RbTlAu₂Se₂ [Amm2]
functional: r2SCAN+rVV10
electron effective mass: 0.55 m_e

BaSeO₃ [R3c]
functional: DFT (r2SCAN)
volume: 16.4 Å³/atom

La₃Ni₂Rh₆Pt [R3̄m]
functional: DFT (r2SCAN)
formation energy: -0.62 eV/atom

stannite Cu₂MnSnSe₄ [I4̄2m]
functional: DFT (r2SCAN)
elastic constant (C11): 77.6 GPa
elastic constant (C12): 53.5 GPa
elastic constant (C13): 51.0 GPa
elastic constant (C33): 79.4 GPa
elastic constant (C44): 29.4 GPa
elastic constant (C66): 32.5 GPa